Task: estimate the r²SCAN result for the (101) facet of zirconium gold arsenide (Zr₄AuAs) [P4/mcc] (4.2 Å film).
Answer: work function 3.66 eV

Task: estimate the HSE06 result for the Rh-Sn-Pb compound Rh₂SnPb₃ [Fmm2].
Answer: volume per atom 21.2 Å³ per atom